First-principles data

TaScO4 [Pmn21], (100) surface plane, thickness t = 3.9 Å
functional: rMS-RPBEl
electron affinity: 2.3 eV

NiIr4 [C2/m], Cu_Ir center, substituted fraction x = 1/24
functional: HSE
remark: doubtful: it includes the strain energy of another functional's geometry
substitution energy E_sub: 0.3 eV

Ti4Sr4O11 [Pmm2], N_O center (site 1 of 5), substituted fraction x = 1/22
functional: r²SCAN
a: 5.539 Å
b-axis length: 7.825 Å
lattice parameter c: 5.542 Å
average nearest-neighbor distance at the 2-coordinate dopant site: 1.908 Å
volume change per atom: 0.151 %

W3Mo2Ni [Amm2], (110) surface, 7.8 Å film
functional: r²SCAN
DOS within ~0.2 eV of E_F: 0.885 states/eV per atom

Pt5MgAs [P4/mmm], Li_Mg center, substituted fraction x = 1/4
functional: OFR2
DOS within ~0.4 eV of E_F: 0.480 states/eV per atom

CuAg2PTe4 [I-4]
functional: r²SCAN
calculated energy gap between occupied and unoccupied states: 0.057 eV

SrAu6Ga4 [P-6m2], In substituting for Ga (9-fold site), 1 in 12
functional: TM
remark: doubtful: it includes the strain energy of another functional's geometry
substitution energy E_sub: 0.3 eV

CdPb2S3 [Immm], neutral V_Cd center, pure-element reservoirs, 30-atom supercell
functional: r²SCAN
E_f: 2.4 eV

AuPdSrSi2 [I-4m2], Ga_Si center, substituted fraction x = 1/10
functional: vdW-DF2
DOS within ~0.4 eV of E_F: 0.470 states/eV per atom

Zn4BeS5 [I-4m2], (100) surface plane, thickness t = 3.7 Å
functional: GGA-PBEsol
average distance from each atom to its closest neighbor: 2.170 Å
film thickness (nucleus to nucleus): 2.259 Å
minimum nearest-neighbour distance: 1.994 Å

Au8NbTi [P4/m]
functional: r²SCAN
formation energy from the elements: -0.2 eV atom⁻¹

V2PtSi2 [P4/mbm], Hf substituting for V, 1 in 12
functional: vdW-DF-cx
DOS within ~0.4 eV of E_F: 0.737 states/eV per atom

Bi2Na3K3 [P3m1]
functional: GGA-PBEsol
formation energy from the elements: -0.4 eV atom⁻¹

Cd2ZnSeTe2 [Cm], (010) surface, 6.6 Å film
functional: MACE-MPA-0 (machine-learned potential)
surface energy σ: 0.2 J m⁻²

CsRbIn2Br4 [C2]
functional: GW (G₀W₀@PBE)
calculated energy band gap: 3.7 eV

Sc4Si3 [I-43d], neutral B_i center, 28-atom supercell, Si-rich conditions
functional: MS0
remark: doubtful: it includes the strain energy of another functional's geometry
E_f: 1.3 eV

LaAcS4 [Cm], (010) surface plane, thickness t = 7.7 Å
functional: HISS+SOC
electron affinity: 2.3 eV

Pt9Mn2W [P4/mmm], neutral V_Pt center (site 1 of 4), simulation box of 24 atoms
functional: PBEsol+DMFT
maximum long-time d-shell magnetic moment in the paramagnetic phase: 4.015 Bohr magnetons
largest instantaneous d-electron local moment: 4.102 Bohr magnetons

AlCu2Pt [F-43m], (110) surface plane, thickness t = 6.3 Å
functional: WC
work function: 4.9 eV

TaMn [Pm-3m], (110) surface, 6.4 Å film
functional: HISS
total magnetic moment per atom: 0.6 μB/atom

TiNb4TaC6 [P1], neutral C vacancy (next to 5 Nb and 1 Ta), 36-atom cell
functional: r²SCAN
mean radial shift ⟨Δr⟩ of the defect's first neighbours (negative if inward): 0.102 Å
maximum displacement of a host atom from its unrelaxed position: 0.115 Å

InIrMg2O6 [R3], neutral In_Ir center, simulation box of 40 atoms
functional: r²SCAN
remark: not the ground state
mean radial shift ⟨Δr⟩ of the defect's first neighbours (negative if inward): 0.157 Å
maximum displacement of a host atom from its unrelaxed position: 0.238 Å

Hg5SeTe4 [Cm]
functional: r2SCAN+SOC
calculated energy band gap: 0.0 eV

Zn4Eu2SiGe3 [Amm2]
functional: GGA-PBEsol
density: 7.289 g/cm^3
average distance from each atom to its closest neighbor: 2.611 Å
a: 5.930 Å
b-axis length: 5.935 Å
lattice parameter c: 10.51 Å
mean interatomic distance between silicon and its 5 nearest neighbouring atoms: 2.464 Å

wurtzite-stannite Cu2ZnGeS4 [Pmn21], Pt substituting for Cu, 1 in 8
functional: HSE
remark: doubtful: it includes the strain energy of another functional's geometry
substitution energy E_sub: 1.7 eV

Ti2Hf2P5 [C2/m]
functional: GGA-PBEsol
R(589 nm): 46.15 %
589 nm refractive index: 3.274
extinction coefficient at 589 nm: 2.461
193 nm refractive index: 1.605
extinction coefficient at 193 nm: 2.179

Al4Pt4Sr3 [I-42m], Ge_Al center, substituted fraction x = 1/12
functional: AM05
DOS within ~0.4 eV of E_F: 0.424 states/eV per atom

Ti2CoS4 [C2/m], (010) surface plane, thickness t = 8.3 Å
functional: MACE-MPA-0 (machine-learned potential)
surface energy σ: 0.8 J m⁻²

Ni9Hf2As [P4/mmm], Nb_Hf center, substituted fraction x = 1/8
functional: GGA-PBEsol
substitution energy E_sub: 1.0 eV

ZnIr2Sn2 [P-3m1], (0001) surface, 11.0 Å film
functional: GGA-PBEsol
work function: 4.3 eV

NiLi2O2, thin (0001)-oriented layer, thickness ≈ 10 Å, Ag substituted for the outermost Li
functional: LDA
DOS within ~0.2 eV of E_F: 0.607 states/eV per atom
DOS spin polarization near E_F: 50.66 %
maximum atom-resolved spin moment: 1.051 Bohr magnetons

Mo9Ta3W4 [Pm-3m]
functional: PET-OMat-S (machine-learned potential)
Voigt–Reuss–Hill shear modulus: 111.3 GPa
E_Hill: 291.3 GPa
frequency of the highest optical mode at Γ in the computed cell: 259.4 1/cm
mixing enthalpy with respect to Fm-3m WMo3 and Fm-3m WTa3: -96.35 meV atom⁻¹
Voigt-Reuss-Hill Poisson ratio ν_VRH: 0.309
polycrystalline longitudinal sound velocity: 5.422 km s⁻¹